Computed values

1. NaO9Tc3 (space group P-3m1, #164): r²SCAN density 4.79 g/cm^3, energy relative to the most stable decomposition products 66 meV/atom, atomization energy per atom 5.08 eV/atom, D(EF) 0.27 per eV per atom
2. BHLaNi (space group P4/nmm, #129): r2SCAN+rVV10 density 6.40 g/cm^3, energy relative to the most stable decomposition products 83 meV/atom, atomization energy per atom 4.95 eV/atom, D(EF) 0.60 per eV per atom